Computed values

* IrYH6 (R-3m, rhombohedral): HSE theoretical band gap 3.03 eV